Compound, Symmetry, System, Functional, Remark, Result
YAlGe (yttrium aluminum germanide), #63, "r²SCAN geometry, a < c < b setting", r2SCAN with spin–orbit coupling, -, ρ₀λ product along a (constant mean free path approximation) 14.6 ×10⁻¹⁶ Ω m²; b-axis ρ₀λ figure of merit in the constant-mean-free-path approximation 30.7 ×10⁻¹⁶ Ω m²; c-axis ρ₀λ figure of merit in the constant-mean-free-path approximation 23.5 ×10⁻¹⁶ Ω m²; constant-mean-free-path ρλ (harmonic mean over the three principal axes) 20.9 ×10⁻¹⁶ Ω m²
amorphous InGaZnO₄ generated with a cooling rate of 270 K/ps, -, "Zn atom (bonded to 5 O at 1.99 to 2.20 Å), defect-free quenched configuration #7", r2SCAN with semicore states, such values missed their lab check; a learned potential made the glass, C_Q (e²qQ/h) of ⁶⁷Zn 22.5 MHz
amorphous SiO₂ with 4.1 OH/nm², -, "band of the symmetric C-H stretch of CH3 bonded to C (mixed with the antisymmetric C-H stretch of CH3 bonded to N; one mode per cell) at the reacting site after the step O-H* + O-Hf(NEtMe)3* → (O)2Hf(NEtMe)2* + HNEtMe (earlier: Hf(NEtMe)4 binds at O-H and loses NEtMe as HNEtMe), cell area 1.5 nm²", DFT-PBEsol, "not checked against measurements; one small patch, and a learned potential made the glass; the product may have lower forms", IR intensity per cell from the dynamic dipole normal to the surface 7.8 km/mol
COOH on CO/Rh(111) at a precoverage of 6.0 CO/nm², -, surface cell area 1.01 nm², rev-vdW-DF2, -, "shortest O-Rh distance (adsorbate O, surface Rh) 2.12 Å; shortest C-Rh distance (adsorbate C, surface Rh) 2.00 Å; length of the longest O-C bond within the adsorbed species 1.31 Å; internal O-H bond length of the adsorbate 0.99 Å"